First-principles data

Ga5Rh4Co (P4/mmm, tetragonal) by r2SCAN => mean Bader atomic volume of cobalt 12.2 Å3, mean Bader atomic volume of rhodium 16.2 Å3, mean Bader atomic volume of gallium 11.0 Å3
Bi(SO4)F (C2/m) by r2SCAN + SOC => spin splitting ΔEVB 0.00 meV, valence-band spin-splitting coefficient α 0.00 eV Å, energy separation of the spin-split conduction bands 0.00 meV, spin-splitting coefficient αCB 0.00 eV Å
Fe10O9F11 (Pm) by r2SCAN+U => magnetic moment per atom 0.03 Bohr magnetons per atom
La6Sb3AsSe2 (C2/m) by r2SCAN+rVV10 => principal component of the electric field gradient at the arsenic site -1.09 ×10²¹ V/m², EFG asymmetry parameter η at the As site 0.74, magnitude of the As quadrupole coupling constant 8.20 MHz, highest ν_NQR(As) 4.46 MHz, principal component of the electric field gradient at the selenium site -1.96 ×10²¹ V/m², EFG asymmetry parameter η at the Se site 0.23
ZrNp3K4S8 (R-3m, rhombohedral) by r2SCAN+rVV10 => formation energy -1.88 eV atom⁻¹
GaNi4V (C2/m, monoclinic) by r2SCAN => optical dielectric constant (real part, 633 nm) 5.3, Im(ε) at 633 nm 41
Al4AuLaGe2 (R-3m, rhombohedral) by r2SCAN => wavelength at the reflectance minimum 400 nm, reflectivity at the dip 45 %
Zn3CoZr4 (P4/mmm, tetragonal) by r2SCAN => d(log moment)/d(log volume) 0.88, bulk modulus −V(∂P/∂V) 117 GPa
SnGe2As4 (P-42m) by r2SCAN+rVV10 => Bader partial charge averaged over Sn sites 0.70 e, Bader partial charge averaged over Ge sites 0.41 e, Bader partial charge averaged over As sites -0.38 e
PdTi4C2 (Cmcm, orthorhombic) by r2SCAN => Ti 3d PDOS at EF (states/eV/Ti atom) 0.69, Pd 4d PDOS at EF (states/eV/Pd atom) 0.22, C 2p PDOS at EF (states/eV/C atom) 0.077
AlPtSc2 (P4/mmm, tetragonal) by r2SCAN => modulus of rigidity 51.1 GPa, modulus of elasticity 133 GPa, ν 0.30, theoretical density 7.03 g/cm^3, bulk modulus −V(∂P/∂V) 108 GPa, universal anisotropy index (5G_V/GR + KV/KR − 6) 1.1
MoAmBa2O6 (C2/m, monoclinic) by r2SCAN+U => magnitude of the Mo quadrupole coupling constant 2.57 MHz, highest ν_NQR(Mo) 0.755 MHz